Simulation summary

TiSi2O6 (space group C222), -2.4% uniaxial strain along [010], other dimensions held / DFT (LDA) / calculated Eg: 4.34 eV
RuNiSi4 (space group P4/mmm) / LAK / near-Fermi-level density of states (DOS, window half-width ≈ 0.2 eV): 0.362 states/eV per atom